According to r2SCAN molecular dynamics, the recoil ejection of HfCl from the surface of monoclinic HfO2(-111), initially bare, with 3.1 HCl per nm² added (kick along the outward normal to the group HfCl as a whole, which has 5 Hf-O bonds to the surface and whose Hf lies 2.47 Å below the highest atom, 1.31 nm² cell at 0 K, one trajectory after a recoil of 25.35 eV) has a polar angle of the HfClO2 flight direction upon escape from the surface of 36 °, a lateral kinetic energy of HfClO2 as it clears the surface of 1.06 eV, an internal (rotational + vibrational) kinetic energy of the ejected HfClO2 as it comes clear of 2.09 eV, an instantaneous kinetic energy of the substrate atoms as the HfClO2 breaks clear of 3.48 eV and a maximum substrate atom displacement at the moment of HfClO2 escape of 1.31 Å.
According to DD-r2SCAN, the (Ti_Si + Mg_Si) complex in 4H-SiC (on the hexagonal site of Si and the quasi-cubic site of Si, net spin 3 μB at charge +1 and 2 μB at charge 0) (remark: the spin is unsure; the pair isn't bound at some charges; such values missed their lab check) has a reorganisation energy λ for q = +1, starting at the q = 0 equilibrium geometry of 0.31 eV, a Huang–Rhys factor on the q = +1 potential energy surface, starting from the q = 0 structure of 4.9, an effective phonon energy ħΩ in charge state +1, along the +1/0 configuration coordinate of 54 meV, a reorganisation energy λ for q = 0, starting at the q = +1 equilibrium geometry of 0.30 eV, a Huang–Rhys factor on the q = 0 potential energy surface, starting from the q = +1 structure of 4.4 and an effective phonon energy ħΩ in charge state 0, along the +1/0 configuration coordinate of 57 meV.
According to rev-vdW-DF2//r2SCAN+rVV10, N2H4 on GaN(0001) terminated by a 3:1 mix of OH and H2O on the top Ga atoms (coverage 0.95 per nm², reacted: N2H5 (with H from the surface, unbound)) (remark: not checked against measurements; the slab has an unscreened polarization field; the surface is metastable, as it has a lower form; other products may be lower) has an adsorption energy with surface reaction, referenced to the gas-phase molecule (exothermic negative) of -1.00 eV.
At the BEEF-vdW on rev-vdW-DF2 geometries level, an ordered monolayer of the carboxylic acid C5H10O2 (R-COOH → RCOO* + H*, R = butyl, H* on a surface anion) on bare MgO(100) (remark: this kind of calculation missed its lab check) shows a SAM packing density with the lowest energy per adsorbate (3.25 vs 3.79 vs 4.55) of 4.55 molecules/nm².
According to DFT-PBEsol, adsorbed Sn cluster of size n = 3 on an isolated MoS2 monolayer with a 1/16 fraction of S vacancies in its top S plane (lowest form found, unreacted with the surface) (remark: the same calculation in r2SCAN+rVV10 missed its lab check; the program warned about an electronic state; the flat form isn't level) has an E_b/n relative to isolated gas-phase atoms (positive = bound) of 3.17 eV.
At the transition-state theory on r2SCAN+rVV10 level, one N2 molecule in amorphous Al3O3N network (at one cell's bottleneck, in a ring of 6 Al, 1 N and 5 O atoms, centred 0.91 Å from the nearest atom of the undisturbed glass, closest contact N to Al 2.17 Å) (remark: not checked against measurements; a learned potential made the glass; bonds of the glass change; for the intact gas, which may also react with the glass; uncertain by an order of magnitude or more; a real film may be far more permeable) shows a log10 P at 25 °C for that cell (dilute-gas permeability P in mol/(m·s·Pa)) of -99.9, a log10 P at 200 °C for that cell (dilute-gas permeability P in mol/(m·s·Pa)) of -68.8 and a log10 P at 400 °C for that cell (dilute-gas permeability P in mol/(m·s·Pa)) of -53.0.
According to DFT (r2SCAN), C-substituted GaSb (F-43m, 1.56% C occupancy on the Sb site, 2.7×10²⁰ cm⁻³) (periodic array of neutral dopants, at the undoped r2SCAN+rVV10 lattice, no spin-orbit coupling) (remark: the same calculation in HSE06 missed its lab check) has a calculated hole-induced band gap change in the pristine host (jellium model, equal carrier density) of 0.000 eV, an optical gap widening in a charged cell of the undoped host with as many holes and a uniform negative background of 0.308 eV, an optical effective mass of the undoped host with the same number of holes in a jellium background of 0.305 m_0 and an unscreened plasma energy of the undoped host at the same hole concentration with a jellium background of 1.12 eV.
According to LAK on r2SCAN geometries, an O atom (bonded to 3 In and 1 Zn at 2.04 to 2.29 Å) in a-InZnO (In:Zn = 1:2) (defect-free, quenched sample 3) (remark: such values missed their lab check; a learned potential made the glass) has a C_Q (e²qQ/h) of ¹⁷O of 2.49 MHz.
According to DFT (r2SCAN), an O atom (bonded to 2 In and 2 Ga; 3.38 Å from the defect) at interstitial H (charge +1; as a hydroxyl; nearest metals Ga at 2.6 Å, Ga at 2.6 Å, In at 2.7 Å, Zn at 2.8 Å and Ga at 2.8 Å) in amorphous In-Ga-Zn oxide (In:Ga:Zn = 2:3:1) (remark: not checked against measurements; a learned potential made the glass; includes a lasting rearrangement of the glass; without the cell's charged background, about 0.2 eV higher per unit of positive charge; with the core hole its sign may differ) has an initial-state contribution to the O 1s binding energy shift from the average over O atoms in the defect-free film of 0.08 eV and an initial-state O 1s core-level binding energy shift relative to the same atom in the defect-free structure of 0.22 eV.
According to ωB97X-D3(BJ), the protolytic elimination of H2 from GeH2F2 + HF to form GeHF3 in the gas phase has a reaction entropy ΔS_r (298 K, 1 bar) of -25.7 J/(mol K) and a zero-point energy difference (products minus reactants) of -12.2 kJ mol⁻¹.
At the DFT (r2SCAN) level, Pd substituted at the Ru position in non-crystalline Ru50Zr50 (mean over sites) (remark: a learned potential made the glass) shows a net atomic charge of Pd from Bader analysis of -1.34 e, a volume of the Bader basin of Pd of 21.5 Å³, a magnetic moment per Pd atom of 0 Bohr magnetons and a NN distance around Pd of 2.72 Å.
According to binary-encounter-Bethe (BEB) theory on G0W0 levels//ωB97X-D3(BJ), gaseous Fe(C4H6) (name: (butadiene)iron) (remark: not checked against measurements) has a maximum of the total ionization cross section σ_ion(E) for electron collisions of 15.1 Å² and a position of the maximum in the electron ionisation cross-section of 77 eV.
At the DFT (r2SCAN) level, the Ta_Cu substitutional defect at the (112) symmetric [1-10]-tilt grain boundary in θ-CuAl2 (substituting for Cu 1.5 Å from the boundary plane, one solute atom per 0.83 nm²) (remark: not checked against measurements) shows an E_seg vs. substitutional solute in bulk CuAl2 (E_seg < 0: segregation favored) of -0.78 eV.
According to DFT (r2SCAN), the (O_N + N_B) complex in hexagonal BN (at the measured lattice, charge -1, Cs symmetry, atom: the defect's N, with 2 N as neighbours) has a highest single-atom vibrational wavenumber with all other atoms frozen of 726 cm⁻¹, a second-highest vibrational wavenumber from the single-atom partial Hessian (all other atoms frozen) of 647 cm⁻¹ and a single-atom vibrational frequency in the softest direction with all other atoms frozen of 415 cm⁻¹.
According to r2SCAN+rVV10//rev-vdW-DF2, the surface reaction CH2NC* → CH2* + CN* on η2 CuAl(001) (Al/Cu termination, b < c < a setting) (remark: the same calculation in rev-vdW-DF2 missed its lab check) has a transition-state energy relative to the adsorbed reactant of 1.16 eV.
According to DFT (r2SCAN), an In atom (bonded to 5 O; 2.87 Å from the defect) at an O vacancy holding two H (charge +2; as one H on metal and a hydroxyl; the missing O was bonded to 2 In and 1 Ga; nearest metals Ga at 1.8 Å, In at 2.0 Å, In at 2.3 Å, In at 3.2 Å and In at 3.5 Å) in amorphous phase of In-Ga-Zn-O with 10:1:1 cation stoichiometry (remark: such values missed their lab check, which had only other elements; a learned potential made the glass) has a ¹¹⁵In NQCC (C_Q) of -255 MHz and a η (EFG) of 0.36.
At the DFT (r2SCAN) level, the F_O defect in amorphous InGaZnO4 with a low mass density of 5.24 g cm⁻³ (charge +1, as a fluoride ion, with F bonded to Ga at 1.92 Å, Zn at 2.13 Å, Zn at 2.21 Å) (remark: a learned potential made the glass) shows a highest harmonic frequency from a partial Hessian of the defect atoms only of 408 cm⁻¹ and a q_Bader of that F of -0.79 e.
According to DFT (r2SCAN), N on O's site in HfZrO4 [Pc] (on the O site with 2 Hf + 2 Zr neighbours at a mean 2.19 Å, net spin 1 μB at charge 0 and 0 μB at charge -1, in a metastable form at charge 0) (remark: one charge is never the lowest (negative U); the host also self-traps holes; such barriers missed their lab check, and real ones can be far lower) has a hole capture barrier E_b (classical, CCD, initial charge state q = -1) of 0.00 eV and an activation barrier for capture of a hole at charge -1, Marcus model of 0.01 eV.
At the hybrid DFT (HSE06) level, the point defect Se_O in TiZrPb2O6 [No. 160] (on the 9b site with 1 Ti + 1 Zr neighbours at a mean 2.05 Å) (remark: a lower state may be missing; a further charge may be stable) shows a max. stable charge state q of 6 e and a lowest charge state that is stable of 0.00 e.
At the HISS level, the point defect Cu_Y in cubic Y2O3 [No. 206] (on the Y site with 6 O neighbours at a mean 2.28 Å, net spin 2 μB at charge 0 and 1 μB at charge -1, in a metastable form at charge 0) (remark: such values missed their lab check) shows a vertical luminescence energy for conduction-band electron capture, initial defect charge 0 of 3.29 eV and a vertical photoionization energy for electron emission from charge state -1 of 5.96 eV.
At the r2SCAN+rVV10//rev-vdW-DF2 level, dissociation of surface-bound cyclo[CCHCHCHCHCH] into cyclo[CCCHCHCHCH]* and H* on Mo5Si3(110) terminated by Si (remark: the same calculation in rev-vdW-DF2 missed its lab check) shows a transition-state energy relative to the adsorbed reactant of 0.80 eV.
At the rev-vdW-DF2 on r2SCAN+rVV10 geometries level, one triplet O2 molecule in amorphous La2Si2O7 (at one cell's lowest site, centred 2.67 Å from the nearest atom of the undisturbed glass, closest contact O to O 2.65 Å) (remark: not checked against measurements; a learned potential made the glass; the search can miss sites where the gas takes an electron or reacts) shows an E(host + dissolved gas) − E(host) − E(free gas) of 0.00 eV.
At the harmonic transition-state theory on optB88-vdW//rev-vdW-DF2 level, the reaction Mo(CH2CHCH2)Cp(CO)2* + H* → MoCp(CO)2* + CH3CHCH2* on Mo(110) precovered with 4.6 H per nm² (1.75 nm² cell) (remark: the same calculation in rev-vdW-DF2 missed its lab check on clean surfaces' barriers; a bond is so stretched that an adsorbate may be little more than its pieces; an adsorbed state may be short-lived; a lower path, on which other bonds change too, may exist; the barrier may be too low, as DFT didn't follow the whole path; DFT didn't follow the whole path; may be too fast, as any rise to the separated fragments isn't counted) shows a log10 of the forward rate constant in site⁻¹ s⁻¹ at 200 °C and unit coverages of 1.6, a log10 of the forward rate constant in site⁻¹ s⁻¹ at 300 °C and unit coverages of 3.6 and a log10 of the forward rate constant in site⁻¹ s⁻¹ at 400 °C and unit coverages of 5.0.
According to DFT-PBEsol, an adsorbed Mn monomer on Ru(0001) stretched biaxially by 1.5% (remark: not checked against measurements) has an activation energy for adatom hopping along the easiest direction of 0.232 eV.
At the r2SCAN+rVV10 level, the band of the antisymmetric Si-B stretch of BH2 bonded to two Si (mixed with the motion of the slab's own bonds; one mode per cell) at the reacting site after the step B2H6(g) → BH3* + BH3(g) (at the two atoms of one dimer (bare Si and bare Si)) on otherwise H-saturated 2×1 Si0.25Ge0.75(001) surface (2.5 nm² cell) (remark: the product may have lower forms) shows an ω_harm of 407 cm⁻¹ and a harmonic frequency of the deuterated isotopologue (D replacing H) of 404 cm⁻¹.
At the r2SCAN+rVV10 level, a single V adatom on monolayer WS2 shows a shortest interatomic distance to S at the top of the lowest hopping barrier of 2.37 Å, a perpendicular height at the transition state for the most favourable hop, referenced to the clean surface's highest atom of 1.69 Å, a Bader partial charge at the lowest-barrier hop's transition state of 0.72 e and a size of the adatom's Hirshfeld spin moment at the activated state of the easiest hop of 3.77 Bohr magnetons.
According to HSE06 ΔSCF on r2SCAN+rVV10 geometries, a Si atom (in Cl5Si2; bonded to 2 Cl and Si, and to O of the surface) of the adsorbed product of the step O-H* + Si2Cl6 → O-Si(SiCl3)Cl2* + HCl (SiCl3 = trichlorosilyl) on α-quartz SiO2(0001) with 9.7 geminal silanols per nm² (coverage 0.70 per nm²) (remark: not checked against measurements; the product may have lower forms) has a chemical shift ΔE_b of the silicon 2p3/2 binding energy relative to silicon bonded to 3 chlorine atoms and to silicon in Si2Cl6 vapour of -0.61 eV.
At the LC-ωPBE-D3(BJ)/SMD//B3LYP-D4 level, the aqueous cleavage of the B-O bond of B(OH)2-OSi(OH)3 (a cluster model of borosilicate glass) by HF2⁻ (6 further explicit waters, etchant at 1 mol/L, associative path) (remark: this method missed its lab check; the change with temperature is unreliable) shows a per-bond log10 TST rate (rate in s⁻¹) for 1 M etchant at T = 80 °C of 6.0.
According to TASK on r2SCAN geometries, P63mc 4H-SiC with 1.56% substitution of Si by Se (7.6×10²⁰ cm⁻³) (periodic array of neutral dopants, site beside 4 C (quasi-cubic), at the undoped r2SCAN lattice, site symmetry 3m, no spin-orbit coupling) (remark: not checked against measurements) has a calculated undoped host band gap of 2.955 eV.
At the hybrid DFT (HSE06) level, an O vacancy near the interface of orthorhombic HfO2(100) on amorphous Al2O3 (2.8 Å into the orthorhombic HfO2 from interface 2, at a site bonded to 4 Hf) (remark: one site in one model; shallow levels aren't counted; a nearby site is lower; a lower state of another sort isn't counted) shows an equilibrium defect charge state for E_F at the orthorhombic HfO2 VBM of 2 e and a favoured charge state with the Fermi level at the conduction band edge of orthorhombic HfO2 of -2 e.
At the ωB97M-V//r2SCAN+rVV10 level, the reaction Al* + 3 F* + Hdmae(g) → Al vacancy + AlF2(dmae)(g) + HF(g) (dmae = 2-dimethylaminoethoxide) at a top Al atom (originally bonded to 3 F and 3 O) on fluorinated α-Al2O3 (0001) surface with an F coverage of 10.2 nm⁻² (in a rebuilt form of the surface, 1.37 nm² cell) (remark: r2SCAN+rVV10 missed its lab check on which materials etch; the surface has many rebuilt forms, and lower ones may exist) shows an overall reaction energy, normalized per atom removed of 3.76 eV.
At the PBE0-D3(BJ)//ωB97X-D3(BJ) level, gaseous Pt(C2Me2)(CO)2 (name: (2-butyne)dicarbonylplatinum) (remark: not checked against measurements; more diffuse functions might bind the anion more; the ion is at best metastable) shows an adiabatic electron affinity of 0.17 eV and a VDE (anion) of 0.23 eV.